Calculated properties

| compound | space group | system | method | surface energy [J/m²] |
|---|---|---|---|---|
| Zr2Al5Ge(001) surface | Cmmm | - | DFT (PBEsol) | 1.70 |
| Li2Nb4O11 | C2/c | (20-1) surface | r2SCAN meta-GGA | 0.91 |